Computed values

pristine GaN(101̄0), surface Ga atom (bonded to 3 N, and to C of the adsorbate; 0.1 Å above the adsorbate-free surface's top heavy atom) beside intact adsorbed CO, surface coverage 1.01 nm⁻²
functional: r²SCAN+rVV10
d_min(Ga–N): 1.94 Å
longest Ga–N bond: 2.23 Å
surface–adsorbate Ga–C bond length: 2.00 Å